Simulation summary

LDA gives nickel replacing cobalt in PtCoO2 delafossite (25% Ni) a spin polarization near the Fermi level of 26.15 %, a M_tot per cell of 1.288 μB and a maximum local spin moment of 0.842 μB.